Ga2SiSe in I-42d; AFQMC on cohesion (against r2SCAN); correction by AFQMC to the cohesive energy 0.08 eV per atom
Nb₂NdO₆F in Imma; HSE06 under pressure (with r2SCAN's cells and pressures) (remark: 4f levels left out); least direct HSE06 gap's slope with the logarithm of the volume -3.85 eV
Al₃CoO₆ in R3; r2SCAN+U; bulk modulus 259 GPa
ilmenite-type zinc metagermanate in R3̄; DD-r2SCANH with spin-orbit coupling; calculated band gap 5.61 eV
double perovskite NbCrSr₂O₆; r2SCAN+U; magnetisation 0.00 T
NbSi in Cmcm; r2SCAN meta-GGA; formation energy -0.61 eV per atom
CoZnF₆ in R3̄; r2SCAN+U; magnetic moment 0.00 μB per atom
FeLiGeO₄ in Imma; HSE06 hybrid DFT; calculated band gap 2.60 eV
trimagnesium diphosphide (Mg₃P₂) in Ia3̄, (110) surface; r2SCAN meta-GGA; surface energy 0.85 J/m²
FeCdLiF₆ in P3̄1c; r2SCANh; calculated least direct gap 4.47 eV; density 4.46 g/cm³; energy above competing phases -3 meV/atom
CoSbAs in P2₁/c; PBEsol+DMFT at 600 K with a fixed double counting, paramagnetic; paramagnet's gap by DMFT 0.0 eV; instantaneous local moment by DMFT 1.352 μB; lasting local moment by DMFT 0.03 μB
La2MgTiO6 in P21/c, no spin; r2SCAN meta-GGA; density 6.06 g/cm³; cohesive energy 6.70 eV/atom